DFT results

A neutral W-on-Mn antisite defect (WMn) in Ca2MnWO6 (P21/c) (supercell of 40 atoms) was studied in DFT-PBEsol (remark: not the ground state; doubtful: the moment doesn't fit the electron count, so bands are partly filled on this k-mesh), where its theoretical HOMO-LUMO gap equals 0.000 eV. Within TPSSh, Au substituting for Mg (AuMg) in Mg2GaSbN4 (Pmn21) (on 1 of 8 sublattice sites) is found to have a theoretical HOMO-LUMO gap of 0.885 eV, a total magnetization of the cell of 1 μB and a maximum spin magnetic moment on a single atom of 0.319 μB. Zn incorporated on the B sublattice (site 1 of 6) in B8N3P4As (Pmm2, no. 25) (12.5% Zn substitution) was studied in DFT (r2SCAN), where its theoretical HOMO-LUMO gap equals 0.000 eV. Sr substituting for Ba (6-fold site) in Ba3Mg2As4 (C2/m) (1 in 12) was studied in DFT-PBEsol, where its theoretical HOMO-LUMO gap equals 0.000 eV.